First-principles data

compound & case & method & remark & distance from Sn to its nearest neighbor [Å] \\
\hline
an extra Sn atom in amorphous HfO2 & charge +2, mean over cells' lowest sites & r2SCAN & this method missed its lab check; a learned potential made the glass & 2.09 \\
interstitial Sn atom in Si-rich hydrogenated amorphous silicon nitride (a-SiN:H) containing 13 at.% H & charge state q = +2, lowest-energy site per supercell, averaged over supercells & r2SCAN & this method missed its lab check; the glass is a bond-switching model & 2.33 \\